{"compound": "Sn3Ge2Si3", "space_group": "P3m1", "method": "HSE06", "G_VRH [GPa]": 36.26, "VRH-averaged elastic modulus E [GPa]": 91.09, "second-order elastic constant C11 [GPa]": 105.2, "second-order elastic constant C12 [GPa]": 41.53, "second-order elastic constant C13 [GPa]": 29.98, "second-order elastic constant C33 [GPa]": 149.8}
{"compound": "CsS", "space_group": "Immm", "method": "PBEsol+D3", "calculated band-gap energy [eV]": 1.63}
{"compound": "K2MgGeSe4", "space_group": "I-42m", "system": "+3.6% biaxial strain in the (110) plane", "method": "PBEsol", "volume [Å³ per atom]": 27.4}
{"compound": "Ti2GaN", "space_group": "R-3m", "system": "under 5 GPa pressure", "method": "PET-OMAD-S (machine-learned potential)", "volume [Å³ per atom]": 12.3}